Simulation summary

tungsten trioxide in P2₁2₁2₁, No. 19, T/K = 300
functional: r²SCAN
κL,a: 7.9 W/m-K
lattice contribution to the b-axis thermal conductivity: 10 W/m-K
κ_lat (c axis): 5.4 W/m-K

Sr2TeF2 in I4/mmm, at 300 K
functional: r²SCAN
κL,a: 4.5 W/m-K
lattice contribution to the b-axis thermal conductivity: 4.5 W/m-K
κ_lat (c axis): 2.9 W/m-K

elpasolite Rb₂NaFeF₆, T/K = 300
functional: r2SCAN+U
κ_lat: 1.8 W/m-K
kL (no isotope scattering): 1.8 W/m-K
lattice thermal conductivity at a grain size of 100 nm: 1.5 W/m-K
lattice heat diffusivity: 0.75 mm²/s
constant-volume heat capacity: 2.45 MJ/(m³ K)
anharmonic phonon linewidth as a percentage of phonon frequency (weighted by heat capacity): 5.3

Zn2Mn3O8 in P63mc, at 600 K
functional: r2SCAN+U
κ_lat: 6.4 W/m-K
kL (no isotope scattering): 6.4 W/m-K
lattice thermal conductivity at a grain size of 100 nm: 4.6 W/m-K
lattice heat diffusivity: 1.7 mm²/s
constant-volume heat capacity: 3.71 MJ/(m³ K)
anharmonic phonon linewidth as a percentage of phonon frequency (weighted by heat capacity): 2.3